{"compound": "XeF₂/Cl/Si₀.₅Ge₀.₅(100)-(2×1) with 1 ML Cl, i.e. one Cl per surface dimer atom", "system": "coverage 0.82 per nm², reacted: split into Xe (unbound), F (on Ge and Si) and F (on Si), 2 Xe-F bonds opened", "method": "HSE06-D3//r2SCAN+rVV10", "remark": "not checked against measurements; one random arrangement of the alloy; other products may be lower", "reactive adsorption energy relative to the gas-phase molecule (negative = exothermic) [eV]": -5.06}
{"compound": "OH adsorbed on α-cristobalite SiO2(101) with 4.9 Si-CH3 per nm²", "system": "coverage 0.61 per nm², reacted: its O on 1 Si, CH3 came loose from the slab, and in the surface 1 Si-C bond opened", "method": "HSE06-D3//r2SCAN+rVV10", "remark": "not checked against measurements; other products may be lower", "reactive adsorption energy relative to the gas-phase molecule (negative = exothermic) [eV]": -1.91}
{"compound": "SiH2I2 adsorbed on Si(100)-(2×1), with one Cl on each dimer atom", "system": "coverage 0.85 per nm², reacted: split into SiH2ClI (with Cl from the surface, unbound) and I (on Si), 1 I-Si bond opened", "method": "RPBE-D3//r2SCAN+rVV10", "remark": "not checked against measurements; other products may be lower", "reactive adsorption energy relative to the gas-phase molecule (negative = exothermic) [eV]": -0.43}
{"compound": "TiCl₄ on the clean bixbyite Y₂O₃(111) surface", "system": "coverage 0.52 per nm², reacted: split into TiCl3 (on O) and Cl (on Y), 1 Ti-Cl bond opened", "method": "r2SCAN+rVV10", "remark": "not checked against measurements; other products may be lower", "reactive adsorption energy relative to the gas-phase molecule (negative = exothermic) [eV]": -3.84}
{"compound": "SiH₃(NiPr₂)(ads) on clean Ru(0001)", "system": "coverage 0.99 per nm², reacted: split into SiC6H14N (on Ru) and 3 × H (on Ru), 3 Si-H bonds opened", "method": "vdW-DF2", "remark": "the same calculation in r2SCAN+rVV10 missed its lab check; other products may be lower", "reactive adsorption energy relative to the gas-phase molecule (negative = exothermic) [eV]": -2.52}
{"compound": "SF₄(ads) on clean Co(0001)", "system": "coverage 1.19 per nm², reacted: split into SF2 (on Co) and 2 × F (on Co), 2 S-F bonds opened", "method": "vdW-DF2", "remark": "the same calculation in r2SCAN+rVV10 missed its lab check; other products may be lower", "reactive adsorption energy relative to the gas-phase molecule (negative = exothermic) [eV]": -3.27}
{"compound": "MoF₆ on bare CoSi₂(111) terminated by a Si-Co-Si trilayer", "system": "coverage 0.91 per nm², reacted: split into MoF4 (on Co and Si) and 2 × F (on Si), 2 Mo-F bonds opened", "method": "r2SCAN+rVV10", "remark": "not checked against measurements; other products may be lower", "reactive adsorption energy relative to the gas-phase molecule (negative = exothermic) [eV]": -3.44}
{"compound": "CF₂ on a fluorinated monoclinic HfO₂(001) slab with 7.6 F in bridging sites per nm²", "system": "coverage 0.95 per nm², reacted: split into CF (on Hf and O) and F (on Hf), 1 C-F bond opened", "method": "HSE06-D3//r2SCAN+rVV10", "remark": "not checked against measurements; one of several forms of this termination; the surface is metastable, as it has a lower form; other products may be lower", "reactive adsorption energy relative to the gas-phase molecule (negative = exothermic) [eV]": -2.75}
{"compound": "GaCl₃ on hydroxylated wurtzite ZnO(0001) (5.6 bridging OH/nm²)", "system": "coverage 0.92 per nm², reacted: split into GaCl2 (on O and Zn) and Cl (on Zn), 1 Ga-Cl bond opened", "method": "HSE06-D3//r2SCAN+rVV10", "remark": "not checked against measurements; the slab has an unscreened polarization field; counts from the monomer, though the vapour can be largely dimers; other products may be lower", "reactive adsorption energy relative to the gas-phase molecule (negative = exothermic) [eV]": -4.36}
{"compound": "SiBr₄(ads) on clean Ir(111)", "system": "coverage 0.98 per nm², reacted: split into SiBr2 (on Ir) and 2 × Br (on Ir), 2 Br-Si bonds opened", "method": "rev-vdW-DF2", "remark": "the same calculation in r2SCAN+rVV10 missed its lab check; other products may be lower", "reactive adsorption energy relative to the gas-phase molecule (negative = exothermic) [eV]": -3.01}
{"compound": "MoOCl₄(ads) on clean Cu(111)", "system": "coverage 1.14 per nm², reacted: split into MoOCl3 (on Cu) and Cl (on Cu), 1 Mo-Cl bond opened", "method": "rev-vdW-DF2", "remark": "the same calculation in r2SCAN+rVV10 missed its lab check; other products may be lower", "reactive adsorption energy relative to the gas-phase molecule (negative = exothermic) [eV]": -2.31}
{"compound": "H2O2 adsorbed on bare NiSi(010), in the setting Pnma, whose b is the shortest axis", "system": "coverage 0.89 per nm², reacted: split into 2 × OH (on Si), 1 O-O bond opened", "method": "r2SCAN+rVV10", "remark": "not checked against measurements; the thin slab distorts; the surface is metastable, as it has a lower form; other products may be lower", "reactive adsorption energy relative to the gas-phase molecule (negative = exothermic) [eV]": -6.76}
{"compound": "AlMe2Cl adsorbed on GaN(0001), with three Cl for every four top Ga atoms", "system": "coverage 0.95 per nm², reacted: split into AlCH3Cl2 (with Cl from the surface, unbound) and CH3 (on Ga), 1 Al-C bond opened", "method": "ωB97M-V//r2SCAN+rVV10", "remark": "not checked against measurements; the slab has an unscreened polarization field; counts from the monomer, though the vapour can be largely dimers; other products may be lower", "reactive adsorption energy relative to the gas-phase molecule (negative = exothermic) [eV]": -0.94}
{"compound": "SF4 adsorbed on bare NiAl(110)", "system": "coverage 1.08 per nm², reacted: split into S (on Al and Ni), 2 × F (on Al and Ni) and 2 × F (on Al), 4 S-F bonds opened", "method": "rev-vdW-DF2", "remark": "the same calculation in r2SCAN+rVV10 missed its lab check; other products may be lower", "reactive adsorption energy relative to the gas-phase molecule (negative = exothermic) [eV]": -8.56}
{"compound": "F₂ on fluorinated β-phase Ga₂O₃(010) with terminal and bridging F densities of 2.9 and 8.7 nm⁻²", "system": "coverage 0.73 per nm², reacted: split into F (on O) and F (on Ga), 1 F-F bond opened", "method": "ωB97M-V//r2SCAN+rVV10", "remark": "not checked against measurements; the surface is metastable, as it has a lower form; other products may be lower", "reactive adsorption energy relative to the gas-phase molecule (negative = exothermic) [eV]": -1.36}
{"compound": "Hf(OtBu)4 adsorbed on hydroxylated anatase TiO2(001), with 4.7 terminal OH per nm²", "system": "coverage 0.39 per nm², reacted: HfC16H37O4 (with H from the surface, on O)", "method": "HSE06-D3//r2SCAN+rVV10", "remark": "not checked against measurements; the real surface's reconstruction is left out; other products may be lower", "reactive adsorption energy relative to the gas-phase molecule (negative = exothermic) [eV]": -1.81}
{"compound": "adsorbed CF on unpassivated Ge(100) with a p(2×2) buckled-dimer reconstruction", "system": "coverage 0.78 per nm², reacted: its C on 2 Ge, inserted into a surface bond, and in the surface 1 Ge-Ge bond opened", "method": "ωB97M-V//r2SCAN+rVV10", "remark": "the same calculation in r2SCAN+rVV10 missed its lab check; other products may be lower", "reactive adsorption energy relative to the gas-phase molecule (negative = exothermic) [eV]": -2.36}
{"compound": "H₂S(ads) on clean Ti(0001)", "system": "coverage 0.84 per nm², reacted: split into S (on Ti) and 2 × H (on Ti), 2 S-H bonds opened", "method": "RPBE", "remark": "the same calculation in r2SCAN+rVV10 missed its lab check; the slab's magnetism is unchecked; other products may be lower", "reactive adsorption energy relative to the gas-phase molecule (negative = exothermic) [eV]": -5.01}
{"compound": "HfCp2Cl2 adsorbed on bare θ-TaN(0001), ending in Ta", "system": "coverage 1.12 per nm², reacted: split into HfC10H10Cl (on Ta) and Cl (on Ta), 1 Hf-Cl bond opened", "method": "r2SCAN+rVV10", "remark": "this method missed its lab check; the surface is metastable, as it has a lower form; other products may be lower", "reactive adsorption energy relative to the gas-phase molecule (negative = exothermic) [eV]": -4.79}
{"compound": "HF/hydroxylated m-ZrO₂(-111), bridging OH density 4.5 nm⁻²", "system": "coverage 0.75 per nm², reacted: split into F (on Zr) and H (on O), 1 F-H bond opened", "method": "rev-vdW-DF2//r2SCAN+rVV10", "remark": "not checked against measurements; other products may be lower", "reactive adsorption energy relative to the gas-phase molecule (negative = exothermic) [eV]": -1.61}
{"compound": "Mo(NMe2)4 adsorbed on TiN(111), with a full layer of O in the places of the next N, and H on one O in three", "system": "coverage 1.08 per nm², reacted: MoC8H27N4 (with H3 from the surface, on O)", "method": "r2SCAN+rVV10", "remark": "not checked against measurements; an idealized termination; other products may be lower", "reactive adsorption energy relative to the gas-phase molecule (negative = exothermic) [eV]": -2.19}
{"compound": "XeF₂ on clean AlN(10-10)", "system": "coverage 1.08 per nm², reacted: split into Xe (on Al) and 2 × F (on Al), 2 Xe-F bonds opened", "method": "rev-vdW-DF2//r2SCAN+rVV10", "remark": "not checked against measurements", "reactive adsorption energy relative to the gas-phase molecule (negative = exothermic) [eV]": -6.18}
{"compound": "acetylacetone (enol) adsorbed on β-Si3N4(0001) with 6.0 NH2 and 6.0 NH per nm²", "system": "coverage 0.67 per nm², reacted: split into C5H7O2 (unbound) and H (on N), 1 O-H bond opened", "method": "ωB97M-V//r2SCAN+rVV10", "remark": "not checked against measurements; other products may be lower", "reactive adsorption energy relative to the gas-phase molecule (negative = exothermic) [eV]": -0.54}